First-principles data

r²SCAN predicts that Ti12ZnSn3 [Pmmm] has a net spin moment (with spin-orbit coupling) of 1.98 μB per formula unit.